Formula & Space group & System & Method & Electronic density of states near the Fermi level (within about 0.2 eV) [states/eV per atom] \\
\hline
(010) Nb$_2$AsP surface & Imm2 & film thickness 8.5 Å & SCAN & 0.666 \\